Simulation summary

Task: estimate the r2SCAN+rVV10 result for CsAgMgTe2 in I-4m2, No. 119.
Answer: elastic modulus c11 52.6 GPa, elastic modulus c12 11.1 GPa, elastic modulus c13 15.6 GPa, elastic modulus c33 35.6 GPa, elastic modulus c44 13.3 GPa and elastic modulus c66 10.2 GPa

Task: estimate the r2SCAN+rVV10 shifted to the HSE06 gap result for Ac2TeS2 in P-3m1, No. 164.
Answer: direct absorption edge (α = 1 μm⁻¹) 3.69 eV, computed absorption onset energy minus bandgap 0.60 eV, direct absorption edge (α = 10 μm⁻¹) 3.94 eV, α_dir(589 nm) 0.00 per μm and theoretical maximum power conversion efficiency of a 0.5 μm thick solar cell from direct absorption 0.6 %

Q: What does r2SCAN+U give for K2Co3V2O8(OH)2 in C2/m, No. 12?
A: The electron effective mass for density of states calculations is 16 m_e, the conduction band effective density of states Nc at room temperature is 1.6e+21 cm^-3, the energy distance to the next-lowest conduction band with the same spin orientation is 0.00 eV, the hole effective mass is 16 m_e, the valence band DOS mass is 10 m_e and the effective density of states in the valence band at room temperature is 8.1e+20 cm^-3.

Q: What does DFT (r2SCAN) give for Cr3Al in Fm-3m?
A: The mean atoms-in-molecules (AIM) basin volume for Cr is 14.1 Å³ and the mean atoms-in-molecules (AIM) basin volume for Al is 11.8 Å³.